## SrH(OH) (P4/nmm, #129)
AFQMC on the volume (with the RPA's size correction) results
bulk modulus K calculated with AFQMC: 57.5 GPa
V_AFQMC: 11.28 Å³ per atom
auxiliary-field quantum Monte Carlo correction to the volume: -1.4 %